DFT results

Calculations on Ca1 Ge6 Se8 Sn1 (#71) with r2SCAN+rVV10 yield a ρ of 5.50 g/cm3, a cohesive energy of 3.67 eV/atom and an electronic density of states at the Fermi level N(EF) of 0.012 per eV per atom.
Calculations on Hf2 In2 P2 Se12 (#2) with r2SCAN yield a ρ of 5.40 g/cm3, an energy above the convex hull of competing phases of 42 meV per atom and a cohesive energy of 3.76 eV/atom.
With r2SCAN+rVV10, we obtain for Co1 Rh2 Te6 (#12) a ρ of 8.12 g/cm3, a cohesive energy of 3.88 eV/atom and an electronic density of states at the Fermi level N(EF) of 0.221 per eV per atom.
With r2SCAN+rVV10, we obtain for O5 Pb2 Ti1 (#1) a ρ of 8.64 g/cm3, an energy above the convex hull of competing phases of 43 meV per atom, a cohesive energy of 5.14 eV/atom and an electronic density of states at the Fermi level N(EF) of 0.03 per eV per atom.
With r2SCAN, we obtain for H2 Hf2 Mn1 V3 (#12) a ρ of 9.26 g/cm3, an energy above the convex hull of competing phases of 22 meV per atom, a cohesive energy of 4.59 eV/atom and an electronic density of states at the Fermi level N(EF) of 0.37 per eV per atom.
Calculations on Ge3 O5 (#1) with r2SCAN yield a ρ of 4.35 g/cm3, an energy above the convex hull of competing phases of 109 meV per atom and a cohesive energy of 4.83 eV/atom.
With r2SCAN+rVV10, we obtain for C1 Mg1 N2 (#12) a ρ of 2.33 g/cm3, an energy above the convex hull of competing phases of 46 meV per atom and a cohesive energy of 5.53 eV/atom.
With r2SCAN+rVV10, we obtain for BiScSe3 (Fddd) a ρ of 5.84 g/cm3, an energy above the convex hull of competing phases of 33 meV per atom and a cohesive energy of 4.15 eV/atom.